Computed values

LDA+SOC predicts that Br substituting for Te (next to 3 W) in TaWTe₄ in #187 (-3% equibiaxial strain parallel to (0001), Br doping level 25%) (remark: doubtful) has an electronic DOS in a window of about ±0.4 eV centered on the Fermi energy of 0.833 states/eV per atom.
DFT-LDA predicts that Zn substituting for Al (site 3 of 5) in ordered W₀.₅Mo₀.₅Al₅ in #149 (1 of 30 replaced) has an electronic DOS in a window of about ±0.4 eV centered on the Fermi energy of 0.199 states/eV per atom.